| Crystal | Symmetry | Method | Net magnetic moment [μB per atom] |
|---|---|---|---|
| K3 Np2 Rb1 Se6 | C2/m, #12 | r²SCAN+rVV10 | 0.00 |
| Fe14 Ir1 Rh1 | P4/mmm, #123 | r²SCAN | 2.49 |